Within HISS, vacant O site in low-density amorphous InGaZnO4 (mass density 5.24 g/cm³) (168-atom supercell, sample 2) (remark: a learned potential made the glass; not checked against measurements) is found to have a transition level below conduction band (+2/0, between each charge's most stable site) of 0.37 eV.